Simulation summary

Hf$_3$Zr (space group Imm2) by r2SCAN meta-GGA -> shear modulus μ 56.6 GPa, E-modulus 144 GPa, Poisson's ratio ν 0.27, ρ 11.5 g cm⁻³, bulk modulus −V(∂P/∂V) 107 GPa, universal elastic anisotropy (A$_U$) 0.02
cubic calcium metasilicate perovskite by HSE06 hybrid DFT -> calculated VBM–CBM gap 5.85 eV
Fr$_2$LiYBr$_6$ (space group Fm$\bar{3}$m) by r2SCAN+rVV10 -> calculated VBM–CBM gap 4.55 eV
GdWO$_4$Cl (space group C2/m) by r2SCAN meta-GGA -> V$_{zz}$(Cl) 3.59 ×10²¹ V/m², EFG asymmetry (Cl) 0.47, magnitude of e²qQ/h at the Cl site 7.09 MHz, highest Cl NQR frequency 3.68 MHz